Simulation summary

We ran transition-state theory on ωB97M-V//PBE0-D3(BJ) on the gas-phase reaction AsH2(tBu) + NH3 → AsH(tBu)(NH2) + H2 (remark: not checked against measurements; the barrier from the reactants' complex may be much higher) and found that its log10(k′/s⁻¹), with k′ the pseudo-first-order rate constant at 100 Pa co-reactant and 200 °C is -23.5, its log10(k′/s⁻¹), with k′ the pseudo-first-order rate constant at 100 Pa co-reactant and 300 °C is -19.0 and its log10(k′/s⁻¹), with k′ the pseudo-first-order rate constant at 100 Pa co-reactant and 400 °C is -15.8.
We ran transition-state theory on PBE0-D3(BJ) on the gas-phase reaction SeEt2 + H2O → SeEt(OH) + C2H6 (remark: not checked against measurements; the barrier from the reactants' complex may be much higher) and found that its log10(k′/s⁻¹), with k′ the pseudo-first-order rate constant at 100 Pa co-reactant and 200 °C is -34.6, its log10(k′/s⁻¹), with k′ the pseudo-first-order rate constant at 100 Pa co-reactant and 300 °C is -28.0 and its log10(k′/s⁻¹), with k′ the pseudo-first-order rate constant at 100 Pa co-reactant and 400 °C is -23.3.
When the gas-phase reaction Ti(NEt2)4 + H2 → TiH(NEt2)3 + HNEt2 is calculated with transition-state theory on ωB97M-V//PBE0-D3(BJ) (remark: not checked against measurements), the log10(k′/s⁻¹), with k′ the pseudo-first-order rate constant at 100 Pa co-reactant and 200 °C is -10.2, the log10(k′/s⁻¹), with k′ the pseudo-first-order rate constant at 100 Pa co-reactant and 300 °C is -7.9 and the log10(k′/s⁻¹), with k′ the pseudo-first-order rate constant at 100 Pa co-reactant and 400 °C is -6.2.
We ran transition-state theory on ωB97M(2)//PBE0-D3(BJ) on the gas-phase reaction B(NEtMe)3 + HF → BF(NEtMe)2 + HNEtMe (remark: not checked against measurements; the barrier from the reactants' complex may be much higher) and found that its log10(k′/s⁻¹), with k′ the pseudo-first-order rate constant at 100 Pa co-reactant and 200 °C is -2.5, its log10(k′/s⁻¹), with k′ the pseudo-first-order rate constant at 100 Pa co-reactant and 300 °C is -1.6 and its log10(k′/s⁻¹), with k′ the pseudo-first-order rate constant at 100 Pa co-reactant and 400 °C is -0.9.
When the gas-phase reaction Bi(NMe2)3 + H2O → Bi(NMe2)2(OH) + HNMe2 is calculated with transition-state theory on CCSD(T)//PBE0-D3(BJ) (remark: not checked against measurements; the barrier from the reactants' complex may be much higher), the log10(k′/s⁻¹), with k′ the pseudo-first-order rate constant at 100 Pa co-reactant and 200 °C is 1.9, the log10(k′/s⁻¹), with k′ the pseudo-first-order rate constant at 100 Pa co-reactant and 300 °C is 2.0 and the log10(k′/s⁻¹), with k′ the pseudo-first-order rate constant at 100 Pa co-reactant and 400 °C is 2.1.
When the gas-phase reaction Zr(OEt)4 + HF → ZrF(OEt)3 + EtOH is calculated with transition-state theory on r2SCAN-D4//PBE0-D3(BJ) (remark: not checked against measurements; the saddle lies below the separated products; the reactants first form a complex; the barrier from the reactants' complex may be much higher; at the collision or kT/h limit), the log10(k′/s⁻¹), with k′ the pseudo-first-order rate constant at 100 Pa co-reactant and 200 °C is 6.9 and the log10(k′/s⁻¹), with k′ the pseudo-first-order rate constant at 100 Pa co-reactant and 300 °C is 6.9.
We ran transition-state theory on ωB97M-V//PBE0-D3(BJ) on the gas-phase reaction AgCp + H2O → Ag(OH) + CpH (remark: not checked against measurements; the saddle lies below the separated products; the barrier from the reactants' complex may be much higher) and found that its log10(k′/s⁻¹), with k′ the pseudo-first-order rate constant at 100 Pa co-reactant and 200 °C is 0.6, its log10(k′/s⁻¹), with k′ the pseudo-first-order rate constant at 100 Pa co-reactant and 300 °C is 0.9 and its log10(k′/s⁻¹), with k′ the pseudo-first-order rate constant at 100 Pa co-reactant and 400 °C is 1.2.
We ran transition-state theory on PBE0-D3(BJ) on the gas-phase reaction GeBr4 + H2S → GeBr3(SH) + HBr (remark: not checked against measurements; the barrier from the reactants' complex may be much higher) and found that its log10(k′/s⁻¹), with k′ the pseudo-first-order rate constant at 100 Pa co-reactant and 200 °C is -9.3, its log10(k′/s⁻¹), with k′ the pseudo-first-order rate constant at 100 Pa co-reactant and 300 °C is -7.1 and its log10(k′/s⁻¹), with k′ the pseudo-first-order rate constant at 100 Pa co-reactant and 400 °C is -5.5.
We ran transition-state theory on ωB97M(2)//PBE0-D3(BJ) on the gas-phase reaction AlH3(NEtMe2) + H2O → AlH2(OH)(NEtMe2) + H2 (remark: not checked against measurements; the barrier from the reactants' complex may be much higher) and found that its log10(k′/s⁻¹), with k′ the pseudo-first-order rate constant at 100 Pa co-reactant and 200 °C is -2.2, its log10(k′/s⁻¹), with k′ the pseudo-first-order rate constant at 100 Pa co-reactant and 300 °C is -1.5 and its log10(k′/s⁻¹), with k′ the pseudo-first-order rate constant at 100 Pa co-reactant and 400 °C is -0.9.
When the gas-phase reaction Ge(OMe)4 + HF → GeF(OMe)3 + MeOH is calculated with transition-state theory on PBE0-D3(BJ) (remark: not checked against measurements; the barrier from the reactants' complex may be much higher), the log10(k′/s⁻¹), with k′ the pseudo-first-order rate constant at 100 Pa co-reactant and 200 °C is 0.0, the log10(k′/s⁻¹), with k′ the pseudo-first-order rate constant at 100 Pa co-reactant and 300 °C is 0.5 and the log10(k′/s⁻¹), with k′ the pseudo-first-order rate constant at 100 Pa co-reactant and 400 °C is 0.8.
When the gas-phase reaction Ni(dmap)2 + NH3 → Ni(NH2)(dmap) + Hdmap (dmap: 1-dimethylamino-2-propoxo) is calculated with transition-state theory on ωB97M(2)//ωB97M-V (remark: not checked against measurements; the saddle lies below the separated products; far from the other functionals; a ground state's spin is unsure; the products need a change of spin; the barrier from the reactants' complex may be much higher), the log10(k′/s⁻¹), with k′ the pseudo-first-order rate constant at 100 Pa co-reactant and 200 °C is -9.6, the log10(k′/s⁻¹), with k′ the pseudo-first-order rate constant at 100 Pa co-reactant and 300 °C is -7.4 and the log10(k′/s⁻¹), with k′ the pseudo-first-order rate constant at 100 Pa co-reactant and 400 °C is -5.9.
We ran transition-state theory on CCSD(T)//PBE0-D3(BJ) on the gas-phase reaction Ge(OMe)4 + H2O → Ge(OH)(OMe)3 + MeOH (remark: not checked against measurements; the barrier from the reactants' complex may be much higher) and found that its log10(k′/s⁻¹), with k′ the pseudo-first-order rate constant at 100 Pa co-reactant and 200 °C is -4.9, its log10(k′/s⁻¹), with k′ the pseudo-first-order rate constant at 100 Pa co-reactant and 300 °C is -3.6 and its log10(k′/s⁻¹), with k′ the pseudo-first-order rate constant at 100 Pa co-reactant and 400 °C is -2.7.
We ran transition-state theory on CCSD(T)//PBE0-D3(BJ) on the gas-phase reaction TiCp2Me2 + HF → TiCpMe2F + CpH (remark: not checked against measurements; the barrier from the reactants' complex may be much higher) and found that its log10(k′/s⁻¹), with k′ the pseudo-first-order rate constant at 100 Pa co-reactant and 200 °C is -6.6, its log10(k′/s⁻¹), with k′ the pseudo-first-order rate constant at 100 Pa co-reactant and 300 °C is -4.9 and its log10(k′/s⁻¹), with k′ the pseudo-first-order rate constant at 100 Pa co-reactant and 400 °C is -3.6.
When the gas-phase reaction Zr(NEt2)4 + H2O → Zr(NEt2)3(OH) + HNEt2 is calculated with transition-state theory on PBE0-D3(BJ) (remark: not checked against measurements; the reactants first form a complex; the barrier from the reactants' complex may be much higher), the log10(k′/s⁻¹), with k′ the pseudo-first-order rate constant at 100 Pa co-reactant and 200 °C is 2.9, the log10(k′/s⁻¹), with k′ the pseudo-first-order rate constant at 100 Pa co-reactant and 300 °C is 2.6 and the log10(k′/s⁻¹), with k′ the pseudo-first-order rate constant at 100 Pa co-reactant and 400 °C is 2.5.
We ran transition-state theory on ωB97M-V on the gas-phase reaction As(OEt)3 + H2O → As(OH)(OEt)2 + EtOH (remark: not checked against measurements; the barrier from the reactants' complex may be much higher) and found that its log10(k′/s⁻¹), with k′ the pseudo-first-order rate constant at 100 Pa co-reactant and 200 °C is -9.5, its log10(k′/s⁻¹), with k′ the pseudo-first-order rate constant at 100 Pa co-reactant and 300 °C is -7.5 and its log10(k′/s⁻¹), with k′ the pseudo-first-order rate constant at 100 Pa co-reactant and 400 °C is -6.1.
We ran transition-state theory on CCSD(T)//PBE0-D3(BJ) on the gas-phase reaction SnI4 + HF → SnFI3 + HI (remark: not checked against measurements; the barrier from the reactants' complex may be much higher) and found that its log10(k′/s⁻¹), with k′ the pseudo-first-order rate constant at 100 Pa co-reactant and 200 °C is -7.6, its log10(k′/s⁻¹), with k′ the pseudo-first-order rate constant at 100 Pa co-reactant and 300 °C is -5.6 and its log10(k′/s⁻¹), with k′ the pseudo-first-order rate constant at 100 Pa co-reactant and 400 °C is -4.3.
We ran transition-state theory on ωB97M(2)//PBE0-D3(BJ) on the gas-phase reaction TeEt2 + H2O → TeEt(OH) + C2H6 (remark: not checked against measurements; the barrier from the reactants' complex may be much higher) and found that its log10(k′/s⁻¹), with k′ the pseudo-first-order rate constant at 100 Pa co-reactant and 200 °C is -27.2, its log10(k′/s⁻¹), with k′ the pseudo-first-order rate constant at 100 Pa co-reactant and 300 °C is -22.0 and its log10(k′/s⁻¹), with k′ the pseudo-first-order rate constant at 100 Pa co-reactant and 400 °C is -18.2.
We ran transition-state theory on r2SCAN-D4//PBE0-D3(BJ) on the gas-phase reaction SiH3Cl + NH3 → SiH3(NH2) + HCl (remark: not checked against measurements; the barrier from the reactants' complex may be much higher) and found that its log10(k′/s⁻¹), with k′ the pseudo-first-order rate constant at 100 Pa co-reactant and 200 °C is -3.0, its log10(k′/s⁻¹), with k′ the pseudo-first-order rate constant at 100 Pa co-reactant and 300 °C is -2.0 and its log10(k′/s⁻¹), with k′ the pseudo-first-order rate constant at 100 Pa co-reactant and 400 °C is -1.2.
When the gas-phase reaction WMe6 + NH3 → WMe5(NH2) + CH4 is calculated with transition-state theory on PBE0-D3(BJ) (remark: not checked against measurements; the barrier from the reactants' complex may be much higher), the log10(k′/s⁻¹), with k′ the pseudo-first-order rate constant at 100 Pa co-reactant and 200 °C is -5.3, the log10(k′/s⁻¹), with k′ the pseudo-first-order rate constant at 100 Pa co-reactant and 300 °C is -4.0 and the log10(k′/s⁻¹), with k′ the pseudo-first-order rate constant at 100 Pa co-reactant and 400 °C is -3.1.
When the gas-phase reaction Ti(OEt)4 + H2O → Ti(OH)(OEt)3 + EtOH is calculated with transition-state theory on ωB97M-V//PBE0-D3(BJ) (remark: not checked against measurements; the barrier from the reactants' complex may be much higher), the log10(k′/s⁻¹), with k′ the pseudo-first-order rate constant at 100 Pa co-reactant and 200 °C is -0.1, the log10(k′/s⁻¹), with k′ the pseudo-first-order rate constant at 100 Pa co-reactant and 300 °C is 0.2 and the log10(k′/s⁻¹), with k′ the pseudo-first-order rate constant at 100 Pa co-reactant and 400 °C is 0.5.
We ran transition-state theory on ωB97M(2)//PBE0-D3(BJ) on the gas-phase reaction TiMe4 + NH3 → TiMe3(NH2) + CH4 (remark: not checked against measurements; the barrier from the reactants' complex may be much higher) and found that its log10(k′/s⁻¹), with k′ the pseudo-first-order rate constant at 100 Pa co-reactant and 200 °C is -3.4, its log10(k′/s⁻¹), with k′ the pseudo-first-order rate constant at 100 Pa co-reactant and 300 °C is -2.2 and its log10(k′/s⁻¹), with k′ the pseudo-first-order rate constant at 100 Pa co-reactant and 400 °C is -1.4.
When the gas-phase reaction GaMe2(OiPr) + H2O → GaMe2(OH) + iPrOH is calculated with transition-state theory on CCSD(T)//PBE0-D3(BJ) (remark: not checked against measurements; the saddle lies below the separated products; the reactants first form a complex; the barrier from the reactants' complex may be much higher), the log10(k′/s⁻¹), with k′ the pseudo-first-order rate constant at 100 Pa co-reactant and 200 °C is 5.5, the log10(k′/s⁻¹), with k′ the pseudo-first-order rate constant at 100 Pa co-reactant and 300 °C is 4.9 and the log10(k′/s⁻¹), with k′ the pseudo-first-order rate constant at 100 Pa co-reactant and 400 °C is 4.4.
We ran transition-state theory on ωB97M(2)//PBE0-D3(BJ) on the gas-phase reaction InEt2(hmds) + HF → InEtF(hmds) + C2H6 (hmds: bis(trimethylsilyl)amido) (remark: not checked against measurements; the barrier from the reactants' complex may be much higher) and found that its log10(k′/s⁻¹), with k′ the pseudo-first-order rate constant at 100 Pa co-reactant and 200 °C is 0.1, its log10(k′/s⁻¹), with k′ the pseudo-first-order rate constant at 100 Pa co-reactant and 300 °C is 0.5 and its log10(k′/s⁻¹), with k′ the pseudo-first-order rate constant at 100 Pa co-reactant and 400 °C is 0.8.
When the gas-phase reaction RhCl3 + SiH4 → RhHCl2 + SiH3Cl is calculated with transition-state theory on ωB97M-V//PBE0-D3(BJ) (remark: not checked against measurements; a ground state's spin is unsure; the reactants first form a complex; the products need a change of spin; a lower saddle may have been missed; oxidative addition wasn't searched), the log10(k′/s⁻¹), with k′ the pseudo-first-order rate constant at 100 Pa co-reactant and 300 °C is 6.6 and the log10(k′/s⁻¹), with k′ the pseudo-first-order rate constant at 100 Pa co-reactant and 400 °C is 6.1.
When the gas-phase reaction InH3 + H2O → InH2(OH) + H2 is calculated with transition-state theory on ωB97M(2)//PBE0-D3(BJ) (remark: not checked against measurements; the barrier from the reactants' complex may be much higher), the log10(k′/s⁻¹), with k′ the pseudo-first-order rate constant at 100 Pa co-reactant and 200 °C is -2.0, the log10(k′/s⁻¹), with k′ the pseudo-first-order rate constant at 100 Pa co-reactant and 300 °C is -1.0 and the log10(k′/s⁻¹), with k′ the pseudo-first-order rate constant at 100 Pa co-reactant and 400 °C is -0.3.
We ran transition-state theory on ωB97M-V//PBE0-D3(BJ) on the gas-phase reaction Sb(OMe)3 + H2O → Sb(OH)(OMe)2 + MeOH (remark: not checked against measurements; the barrier from the reactants' complex may be much higher) and found that its log10(k′/s⁻¹), with k′ the pseudo-first-order rate constant at 100 Pa co-reactant and 200 °C is -2.5, its log10(k′/s⁻¹), with k′ the pseudo-first-order rate constant at 100 Pa co-reactant and 300 °C is -1.7 and its log10(k′/s⁻¹), with k′ the pseudo-first-order rate constant at 100 Pa co-reactant and 400 °C is -1.2.
When the gas-phase reaction CoBr2 + SiH4 → CoHBr + SiH3Br is calculated with transition-state theory on CCSD(T)//PBE0-D3(BJ) (remark: not checked against measurements; the saddle lies below the separated products; oxidative addition wasn't searched), the log10(k′/s⁻¹), with k′ the pseudo-first-order rate constant at 100 Pa co-reactant and 200 °C is -4.6, the log10(k′/s⁻¹), with k′ the pseudo-first-order rate constant at 100 Pa co-reactant and 300 °C is -3.1 and the log10(k′/s⁻¹), with k′ the pseudo-first-order rate constant at 100 Pa co-reactant and 400 °C is -2.0.
When the gas-phase reaction CoCp(cod) + NH3 → Co(NH2)(cod) + CpH (cod: 1,5-cyclooctadiene) is calculated with transition-state theory on CCSD(T)//PBE0-D3(BJ) (remark: not checked against measurements; the saddle lies below the separated products; a ground state's spin is unsure; the products need a change of spin; the barrier from the reactants' complex may be much higher), the log10(k′/s⁻¹), with k′ the pseudo-first-order rate constant at 100 Pa co-reactant and 200 °C is -22.5, the log10(k′/s⁻¹), with k′ the pseudo-first-order rate constant at 100 Pa co-reactant and 300 °C is -18.1 and the log10(k′/s⁻¹), with k′ the pseudo-first-order rate constant at 100 Pa co-reactant and 400 °C is -15.0.
We ran transition-state theory on ωB97M-V on the gas-phase reaction Ta(NtBu)(NEt2)3 + SiH4 → Ta(NtBu)H(NEt2)2 + SiH3(NEt2) (remark: not checked against measurements) and found that its log10(k′/s⁻¹), with k′ the pseudo-first-order rate constant at 100 Pa co-reactant and 200 °C is -5.5, its log10(k′/s⁻¹), with k′ the pseudo-first-order rate constant at 100 Pa co-reactant and 300 °C is -4.3 and its log10(k′/s⁻¹), with k′ the pseudo-first-order rate constant at 100 Pa co-reactant and 400 °C is -3.5.
When the gas-phase reaction SiH2I2 + HF → SiHFI2 + H2 is calculated with transition-state theory on PBE0-D3(BJ) (remark: not checked against measurements; the barrier from the reactants' complex may be much higher), the log10(k′/s⁻¹), with k′ the pseudo-first-order rate constant at 100 Pa co-reactant and 200 °C is -10.3, the log10(k′/s⁻¹), with k′ the pseudo-first-order rate constant at 100 Pa co-reactant and 300 °C is -7.9 and the log10(k′/s⁻¹), with k′ the pseudo-first-order rate constant at 100 Pa co-reactant and 400 °C is -6.2.
When the gas-phase reaction Y(MeCp)3 + NH3 → Y(MeCp)2(NH2) + MeCpH is calculated with transition-state theory on r2SCAN-D4//PBE0-D3(BJ) (remark: not checked against measurements; the saddle lies below the separated products; the barrier from the reactants' complex may be much higher), the log10(k′/s⁻¹), with k′ the pseudo-first-order rate constant at 100 Pa co-reactant and 200 °C is -1.5, the log10(k′/s⁻¹), with k′ the pseudo-first-order rate constant at 100 Pa co-reactant and 300 °C is -0.8 and the log10(k′/s⁻¹), with k′ the pseudo-first-order rate constant at 100 Pa co-reactant and 400 °C is -0.2.
When the gas-phase reaction ZrI4 + H2S → ZrI3(SH) + HI is calculated with transition-state theory on PBE0-D3(BJ) (remark: not checked against measurements; the saddle lies below the separated products; the barrier from the reactants' complex may be much higher), the log10(k′/s⁻¹), with k′ the pseudo-first-order rate constant at 100 Pa co-reactant and 200 °C is -2.3, the log10(k′/s⁻¹), with k′ the pseudo-first-order rate constant at 100 Pa co-reactant and 300 °C is -1.3 and the log10(k′/s⁻¹), with k′ the pseudo-first-order rate constant at 100 Pa co-reactant and 400 °C is -0.6.